Computed values

When ScPb₂NbO₆ (Amm2) is calculated with PBEsol, the direction-averaged hole mass mh (harmonic mean) is 0.569 m_0, the Hill-averaged shear modulus GH is 49.16 GPa, the modulus of elasticity (Hill average) is 128.2 GPa, the ν (Hill average) is 0.304 and the isotropic aggregate VP is 4.719 km s⁻¹.
When VRu₂Zn (P4/mmm) is calculated with PET-MAD-S 1.6 (machine-learned potential) (remark: without LO-TO splitting), the ω_max(Γ) is 284 cm⁻¹.
We ran HSE06 on RbInSe (P2₁/m) and found that its calculated bandgap is 0.37 eV.
When Sc3Pd2Zn3 (P-62m) is calculated with PET-OMAD-S (machine-learned potential), the incompressibility is 92 GPa.
When CaScTaPt₂ (I4̄m2) is calculated with r2SCAN, the calculated bandgap is 0.00 eV.
When NbNiPd (I4mm) is calculated with PET-OMat-S (machine-learned potential), the incompressibility is 188 GPa.
We ran PET-MAD-S 1.6 (machine-learned potential) on Y₂SbTe (R3m) and found that its E_form is -1.47 eV per atom.
When RbLi₂As (R3̄m) is calculated with WC, the incompressibility is 19 GPa.
When ZnAg₅ (P4/mmm) is calculated with PET-OMAD-S (machine-learned potential), the E_form is -0.03 eV per atom.
When PtRhAl₂ (I4̄m2) (constrained to the PtNiAl₂ lattice) is calculated with r2SCAN, the in-plane ρλ product is 9.384 10⁻¹⁶ Ω m² and the ρλ along the c-axis is 10.40 10⁻¹⁶ Ω m².
We ran PBEsol on BaSrAgAuO₄ (P1̄) and found that its Hill-averaged shear modulus GH is 30.55 GPa, its modulus of elasticity (Hill average) is 81.80 GPa, its Γ-point frequency of the computational cell's topmost phonon branch is 558.0 cm⁻¹, its Sr₂AgAuO₄–Ba₂AgAuO₄ mixing energy (C2/m endmembers as reference) is 2.425 meV per atom, its ν (Hill average) is 0.339 and its isotropic aggregate VP is 4.080 km s⁻¹.
When FePtNi (I4mm) is calculated with SCAN, the mean density of states in a window of roughly ±0.2 eV centred on EF is 0.699 states/eV per atom, the mean carrier speed at the Fermi energy is 4.541 10⁵ m/s, the spin polarization near EF is -55.05 % and the highest spin moment of any atom is 3.165 Bohr magnetons.
When HfTa₃C₂N₂ (P3m1) is calculated with PBEsol (remark: without LO-TO splitting), the ω_max(Γ) is 601 cm⁻¹.
We ran r2SCAN on PtNi₂Co₃ (P4/mmm) (remark: without LO-TO splitting) and found that its ω_max(Γ) is 266 cm⁻¹.
We ran HSE06 on BaLaAgS3 (Cmcm) (+3% uniaxial strain along [001]) and found that its longest S–neighbour distance in the first coordination sphere is 3.138 angstrom and its average Poisson strain is -0.630 %.
We ran MACE-MPA-0 (machine-learned potential) on ZnMnP (P4/nmm) and found that its V/N is 13.3 Å³/atom.